DFT (r2SCAN) predicts that ordered HgS0.2Te0.8 (space group Imm2) ((010) in-plane biaxial strain of +1%) has a unit-cell edge length a of 4.617 angstrom, a unit cell dimension b of 22.66 angstrom, a cell parameter along the c axis of 6.475 angstrom, a ρ_calc of 7.577 g/cm3, a mean distance to the closest neighbouring atom of 2.738 angstrom and a shortest Hg nearest-neighbour distance of 2.594 angstrom.
DFT (r2SCAN) predicts that Sn2LaKO6 (space group I-42m) has a unit-cell edge length a of 5.671 angstrom, a cell parameter along the c axis of 8.260 angstrom, a ρ_calc of 6.393 g/cm3, a mean distance to the closest neighbouring atom of 2.167 angstrom, a shortest O nearest-neighbour distance of 2.060 angstrom and a longest O–neighbour distance in the first coordination sphere of 2.065 angstrom.